Simulation summary

Calculations on a surface Co atom (bonded to 9 Co, and to C of the adsorbate; 0.1 Å above the adsorbate-free surface's top heavy atom; one of 3 alike) beside the adsorbed product of the step InMe3 → InMe2* + Me* on clean Co(0001) surface (coverage 1.19 per nm²) with r2SCAN ΔSCF on r2SCAN+rVV10 geometries (remark: its lab check passed, but had no case like this; its calibration, in a metal, may not carry over; the product may have lower forms; about the mean of a spin-split line) yield a Co 2p3/2 BE (vs. EF, one-point calibration to experiment) of 778.36 eV.